Computed values

formula & space group & theory & remark & E_mix (ref. SrCaZnN2 and SrMgZnN2, both I4mm) [meV/atom] \\
\hline
Sr2CaMgZn2N4 & Amm2 & optB86b-vdW & doubtful: the cell and its end members may not have kept one structure & 4.258 \\